Simulation summary

moly disulfide (MoS2), two-dimensional crystal, biaxial strain ε∥ = +1.6%
functional: HSE06
ionization potential: 6.35 eV

Cu3VO4 in I-42m, at 2 GPa
functional: PET-OMat-S (machine-learned potential)
volume: 11.8 Å³ per atom

titanium(IV) oxide (TiO2) in P3121, in the GeO2 lattice
functional: HSEsol
calculated band gap: 5.19 eV
experiment: unstrained TiO2 (phase not stated): band gap = 3.2 eV (bulk)

InBNSb in P3m1
functional: LDA
volume: 16.1 Å³ per atom

MnFeNi2 in Pmmm
functional: PW91
density of states within about 0.2 eV of the Fermi level: 0.774 states/eV per atom
mean Fermi velocity: 3.436 10⁵ m/s
spin polarisation near the Fermi level: -53.42 %
largest spin moment on one atom: 3.469 μB

CaSn2ZnS4 in P4mm, pressure: 2 GPa
functional: optB88-vdW
density of states within about 0.2 eV of the Fermi level: 0.183 states/eV per atom

MgCdSe2 in R3m, +1% biaxial strain in the (10-10) plane, other dimensions held
functional: PBEsol
energy relative to the unstrained cell: 1.947 meV/atom
mean in-plane stress, positive in tension: 1.134 GPa

ZrW2N3 in P-3m1
functional: PET-OMat-S (machine-learned potential)
volume: 10.9 Å³ per atom